When LiTaO$_{3}$ (Cmcm) is calculated with GGA-PBE, the theoretical density is 5.431 g cm⁻³, the mean nearest-neighbour distance is 1.918 Å, the unit-cell parameter a is 6.673 Å, the lattice constant b is 7.610 Å, the lattice parameter c is 5.680 Å and the d$_{min}$(Ta–any atom) is 1.805 Å. As measured, LiTaO3 (trigonal, R3c) has a density of 7.45 g/cm³ (single crystal, 298 K).
When Mg$_{2}$SnGeO$_{6}$ (R3) is calculated with LDA, the theoretical density is 5.455 g cm⁻³, the mean nearest-neighbour distance is 1.941 Å, the unit-cell parameter a is 5.087 Å, the lattice parameter c is 13.69 Å and the average Sn-site bond length (6 nearest neighbors) is 2.065 Å.
We ran LDA on MnNi$_{2}$Sb (P4/mmm) (ordered P4/mmm structure with 33% unlike-atom pairs) and found that its theoretical density is 9.182 g cm⁻³ and its mean nearest-neighbour distance is 2.507 Å.
We ran r²SCAN on WZr$_{3}$Si$_{2}$Ge$_{2}$ (Pm) and found that its theoretical density is 7.938 g cm⁻³, its mean nearest-neighbour distance is 2.583 Å, its unit-cell parameter a is 5.241 Å, its lattice constant b is 3.760 Å, its lattice parameter c is 7.442 Å and its ∠(a, c) of the conventional cell is 109.9 degrees.
We ran GGA-PBE on TiSiC2 (P63mc) (P3m1 order with 50% unlike pairs) and found that its theoretical density is 3.507 g cm⁻³ and its mean nearest-neighbour distance is 1.940 Å.
When Cu$_{4}$SnP$_{10}$ (R3m) is calculated with GGA-PBE, the theoretical density is 4.050 g cm⁻³, the mean nearest-neighbour distance is 2.257 Å, the unit-cell parameter a is 7.347 Å, the lattice parameter c is 17.96 Å and the average P-site bond length (first coordination sphere) is 2.218 Å.
When Nd2HgSnO6 (P4/mmm) is calculated with GGA-PBEsol, the theoretical density is 8.186 g cm⁻³, the mean nearest-neighbour distance is 2.196 Å, the unit-cell parameter a is 4.090 Å, the lattice parameter c is 8.533 Å and the average Sn-site bond length (2 nearest neighbors) is 1.977 Å.
We ran GGA-PBEsol on Cd$_{3}$MnO$_{4}$ (Pm$\bar{3}$m) ([001] axis strained uniaxially by -3%) and found that its theoretical density is 7.615 g cm⁻³, its mean nearest-neighbour distance is 2.252 Å, its minimum first-shell coordination distance d$_{min}$ of Cd is 2.252 Å, its maximum first-shell bond length around cadmium is 2.350 Å and its mean transverse strain ε$_{trans}$ is 1.191 %.